DFT results

PBEsol predicts that In2GaAl3N6 (Cm) has a hole effective mass (harmonic mean over directions) of 1.334 mₑ.

r2SCAN predicts that a two-dimensional (2D) nanosheet of Sn2CO2 (+6% in-plane biaxial strain) has an electron affinity χ of 5.87 eV.

PBE gives LaFe4P12 (Im-3) a net magnetization of 0.00 μB per atom.

PET-OMat-S (machine-learned potential) gives Fe4C (Pm-3m) an average volume per atom of 10.6 Å3/atom.

PET-OMAD-S (machine-learned potential) gives In2Al2PSb3 (P3m1) (remark: without LO-TO splitting) an ω_max(Γ) of 403 cm-1.

PBEsol predicts that Bi2FeAlO6 (R3) ((0001) biaxial strain, ε = +2%) (remark: not the ground state) has a unit-cell edge length a of 5.598 Å, a c-axis lattice parameter of 13.42 Å, a crystal density of 8.164 g cm⁻³, a mean NN distance of 2.013 Å, a shortest Bi–neighbor distance in the first coordination shell of 2.293 Å and a longest Bi–neighbour distance in the first coordination sphere of 2.509 Å.

PBE predicts that GaScN2 (P3m1) has a hole effective mass (harmonic mean over directions) of 2.503 mₑ.

rVV10 gives OsIrSe4 (P2/m) a calculated band-gap energy of 0.00 eV.

LAK gives a two-dimensional (2D) nanosheet of zirconium(IV) molybdate (+1% in-plane biaxial strain) an electron affinity χ of 5.39 eV.

MACE-MPA-0 (machine-learned potential) gives NbVN2 (Pmma) an average volume per atom of 9.8 Å3/atom.

PBE+D3(BJ) gives HfZr3S7Se (P3m1) (at a pressure of 4.5 GPa) a unit-cell edge length a of 3.565 Å, a c-axis lattice parameter of 21.94 Å, a crystal density of 5.195 g cm⁻³, a mean NN distance of 2.536 Å and a mean bond length between the Zr site and its 6 nearest neighbours of 2.550 Å.

rev-vdW-DF2 predicts that SbBN2 (P-3m1) has an E_f of 0.39 eV/atom.